gaseous MnH(CO)3⁺, sextet, cation of: tricarbonylhydridomanganese by ωB97X-D3(BJ) (remark: a ground state's spin is unsure) => distance between the manganese and hydrogen atoms 1.631 Å, Mn–C distance (center to ligand) 2.328 Å, C-Mn-C bond angle 102 degrees, angle C-Mn-H 116 degrees
gaseous MnH(CO)2⁻, quartet, anion of: dicarbonylhydridomanganese by ωB97X-D3(BJ) => distance between the manganese and hydrogen atoms 1.718 Å, Mn–C distance (center to ligand) 1.918 Å, C-Mn-C bond angle 75 degrees, angle C-Mn-H 143 degrees
gaseous MnH(CO)5⁻, doublet, anion of: pentacarbonylhydridomanganese by ωB97X-D3(BJ) => distance between the manganese and hydrogen atoms 1.583 Å, shortest centre–ligand Mn–C bond distance 1.783 Å, largest Mn–C separation between centre and ligand 2.332 Å, min ∠C-Mn-C 83 degrees, widest angle at manganese between two Mn–C bonds 174 degrees, smallest carbon–manganese–hydrogen angle 78 degrees